First-principles data

1. Ba2Pt6GaAs (R-3m), neutral Ga interstitial, 30-atom cell: GGA-PBEsol electronic density of states near the Fermi level (within about 0.4 eV) 0.398 states/eV per atom
2. V15Al (Pm-3m), neutral V vacancy (site 1 of 4), 32-atom cell: HSE electronic density of states near the Fermi level (within about 0.4 eV) 0.930 states/eV per atom